{"compound": "monoclinic Na₂CsSbSeS₃", "space_group": "Cm", "method": "r2SCAN+SOC", "electron effective mass [m₀]": 0.99}